{"compound": "α-Al₂O₃", "system": "N on the O site, net spin 0 μB at charge +3 and 1 μB at charge +2", "method": "r²SCAN + one-dimensional multiphonon theory with HSE06 coupling", "remark": "it has rearranged away from the named sites; one charge would lose its carrier to a band; from an extrapolated curve; other routes probably dominate; such values missed their lab check badly, and real capture can be far faster", "direct multiphonon capture cross-section at 300 K (electron capture at charge +3) [cm²]": 2.5e-15}
{"compound": "4H-SiC", "space_group": "P6₃mc, #186", "system": "Ge on the Si site next to an interstitial H atom, on the quasi-cubic site of Si, net spin 0 μB at charge +1 and 1 μB at charge 0, in a metastable form at charge +1", "method": "r²SCAN + one-dimensional multiphonon theory with HSE06 coupling", "remark": "a lower electronic state was found; one charge is never the lowest (negative U); one vibration describes it poorly; from an extrapolated curve; other routes probably dominate; such values missed their lab check badly, and real capture can be far faster", "direct multiphonon capture cross-section at 300 K (electron capture at charge +1) [cm²]": 5.4e-17}